Compound & Symmetry & System & Method & Remark & Work function φ [eV] \\
\hline
PdV₂Te₆ & - & atomically thin sheet & PBEsol & - & 4.79 \\
IrCo₂(11-20) & P-6m2 & t_film = 5.2 Å & r2SCAN & not the ground state & 4.88 \\
ZrNb4Mn5 & P4/mmm & (110) surface, 6.5 Å film & PBEsol & - & 4.44 \\
PtNi₂Al₃(10-10) & P-3m1 & t_film = 7.2 Å & PBEsol & - & 4.60 \\
Rh₅Ni & - & thin (110)-oriented layer, thickness ≈ 8 Å, indexed as {100} in the underlying cubic cell, Co substituted for the outermost Ni & HSE06 & doubtful & 4.73 \\
Ag₂In & - & thin (101)-oriented layer, thickness ≈ 8 Å, indexed as {610} in the underlying cubic cell & HISS & - & 4.32 \\
VTe₅ & - & Br substituting for Te (6-fold site) in a sheet, 1 of 30 replaced & LDA & - & 4.64 \\
NdCoAsO(1 0 1) & P4/nmm & t_film = 3.5 Å & PBEsol+SOC & - & 4.00 \\